Simulation summary

Compound; Space group; System; Theory; Result
Fe2RhB; Cmcm; double counting: fixed, kelvin: 600; PBEsol+DMFT at 600 K with a fixed double counting; "magnetic ions' share of the states at the poorer edge of the gap by DMFT, taken as 0 if there is no gap or a wide band sets it 0.0 %; mean lasting moment of the Fe atoms by DMFT 2.1 μB"
LaCo3; R-3m; j: 0.78, double counting: fixed, kelvin: 600; PBEsol+DMFT at 600 K with J = 0.78 eV and a fixed double counting; magnetic ions' share of the states at the poorer edge of the gap by DMFT, taken as 0 if there is no gap or a wide band sets it 0.0 %
Fe3B2; P4/mbm; double counting: fixed, kelvin: 600; PBEsol+DMFT at 600 K with a fixed double counting; magnetic ions' share of the states at the poorer edge of the gap by DMFT, taken as 0 if there is no gap or a wide band sets it 0.0 %
RbBaFe4P4; P4/mmm; double counting: fixed, kelvin: 600; PBEsol+DMFT at 600 K with a fixed double counting; magnetic ions' share of the states at the poorer edge of the gap by DMFT, taken as 0 if there is no gap or a wide band sets it 0.0 %